Calculated properties

We ran MACE-MPA-0 (machine-learned potential) on hexagonal FeCoSn2 in P6/mmm, no. 191 and found that its G_Hill is 63.95 GPa, its E_Hill is 163.3 GPa, its second-order elastic constant C11 is 215.3 GPa, its second-order elastic constant C12 is 101.3 GPa, its second-order elastic constant C13 is 55.13 GPa and its second-order elastic constant C33 is 243.1 GPa.

When orthorhombic ordered Ga0.2Al0.8As in Imm2, no. 44 is calculated with MACE-MPA-0+D3(BJ) (machine-learned potential), the G_Hill is 35.44 GPa, the E_Hill is 93.60 GPa, the Poisson's ratio from the Hill-averaged bulk and shear moduli is 0.321, the HV (empirical estimate) is 5.351 GPa, the aggregate compressional wave velocity VP is 5.778 km/s and the transverse wave speed cT in a polycrystalline solid is 2.968 km/s.

When Zr3Mo3Si2 in R32 is calculated with PET-OMAD-S (machine-learned potential), the G_Hill is 79.68 GPa, the E_Hill is 205.8 GPa, the second-order elastic constant C11 is 267.2 GPa, the second-order elastic constant C12 is 115.2 GPa, the second-order elastic constant C13 is 112.3 GPa and the second-order elastic constant C33 is 264.3 GPa.

We ran LDA on cubic ordered Mg0.75Zn0.25O in Pm-3m, no. 221 and found that its G_Hill is 121.1 GPa, its E_Hill is 292.7 GPa, its ΔE relative to P4/mmm is -2.14 meV per atom, its Poisson's ratio from the Hill-averaged bulk and shear moduli is 0.209 and its aggregate compressional wave velocity VP is 8.494 km/s.

We ran PBE on trigonal Cu2InAlO4 in P-3m1, no. 164 and found that its G_Hill is 46.37 GPa, its E_Hill is 125.1 GPa, its second-order elastic constant C11 is 183.8 GPa, its second-order elastic constant C12 is 80.92 GPa and its second-order elastic constant C13 is 96.72 GPa.

We ran SevenNet-0 (machine-learned potential) on orthorhombic HfZrW2Cr2 in Imm2, no. 44 and found that its G_Hill is 42.37 GPa and its E_Hill is 118.6 GPa.

We ran PET-OMAD-S (machine-learned potential) on rhombohedral Mg4SSeTe2 in R3m, no. 160 and found that its G_Hill is 13.33 GPa, its E_Hill is 36.09 GPa, its second-order elastic constant C11 is 62.25 GPa, its second-order elastic constant C12 is 33.06 GPa, its second-order elastic constant C13 is 27.05 GPa and its second-order elastic constant C33 is 71.30 GPa.

We ran r²SCAN on omeiite (OsAs2) and found that its G_Hill is 135.5 GPa, its E_Hill is 325.6 GPa, its Poisson's ratio from the Hill-averaged bulk and shear moduli is 0.201, its aggregate compressional wave velocity VP is 5.720 km/s and its transverse wave speed cT in a polycrystalline solid is 3.498 km/s.

We ran SevenNet-l3i5 (machine-learned potential) on Au2AsPO8 in C2 and found that its G_Hill is 13.66 GPa, its E_Hill is 34.84 GPa, its Poisson's ratio from the Hill-averaged bulk and shear moduli is 0.276, its aggregate compressional wave velocity VP is 2.840 km/s, its transverse wave speed cT in a polycrystalline solid is 1.580 km/s and its elastic Debye temperature θD is 208.4 K.

We ran MACE-MPA-0 (machine-learned potential) on HgF2 in Fm-3m and found that its G_Hill is 12.46 GPa, its E_Hill is 35.82 GPa, its second-order elastic constant C11 is 139.2 GPa, its second-order elastic constant C12 is 72.39 GPa, its second-order elastic constant C44 is 5.50 GPa and its Poisson's ratio from the Hill-averaged bulk and shear moduli is 0.437.

When Sc2GaN3 in I4/mmm is calculated with PET-OMAD-S (machine-learned potential), the G_Hill is 148.5 GPa, the E_Hill is 358.5 GPa, the second-order elastic constant C11 is 408.7 GPa, the second-order elastic constant C12 is 58.42 GPa, the second-order elastic constant C13 is 136.2 GPa and the second-order elastic constant C33 is 360.3 GPa.

When hexagonal ordered Ta0.5Nb0.5N in P-6m2, no. 187 (P-6m2 atomic arrangement with 25% mixed pairs) is calculated with PET-MAD-S 1.6 (machine-learned potential), the G_Hill is 182.8 GPa, the E_Hill is 443.8 GPa, the max. Γ phonon freq. (computed cell) is 665.0 cm⁻¹, the relative energy vs. the P-3m1 ordering with 25% heteroatomic pairs is 0.059 meV per atom, the Poisson's ratio from the Hill-averaged bulk and shear moduli is 0.214 and the aggregate compressional wave velocity VP is 6.534 km/s.